DFT results

Q: What does PET-OMAD-S (machine-learned potential) give for W₄MoN₅ in No. 38?
A: The energy of formation is -0.35 eV per atom.

Task: estimate the LDA result for tin-site aluminum (Al_Sn) (next to 4 Ge) in SnSiGe₂ in No. 156 (1/8 substitution).
Answer: substitution energy -0.14 eV

Task: estimate the PBE result for tellurium-site sulfur (S_Te) (site 3 of 4) in Cd₅SeTe₄ in No. 8 (1/12 substitution).
Answer: substitution energy -0.21 eV

Q: What does PBEsol give for an isolated sheet of BN?
A: The lattice constant a is 2.505 Å, the mean distance to the nearest neighbour is 1.446 Å, the height between the outermost atoms is 0.000 Å and the mean distance from N to its 3 nearest neighbours is 1.446 Å.

Task: estimate the PBE result for the (100) surface of HfO2 in P42/nmc (3.6 Å film).
Answer: electron affinity 2.25 eV
Experimentally, HfO2 (phase not stated) has an electron affinity of 2.7 eV.

Task: estimate the PBEsol result for ZrTi₃S₇O in No. 8 (remark: doubtful: the cell and its end members may not have kept one structure).
Answer: energy of mixing from ZrTi3O8 and ZrTi3S8 in the Cm structure 37.09 meV/atom

Task: estimate the PBEsol result for the (0001) surface of β-Ge3N4 in P63/m (7.8 Å film).
Answer: ionization potential 5.98 eV

Q: What does HSE06@PBE give for a (112̄0) slab of LaYO₃ in No. 156 (t_film = 3.8 Å)?
A: The ionization potential is 5.62 eV.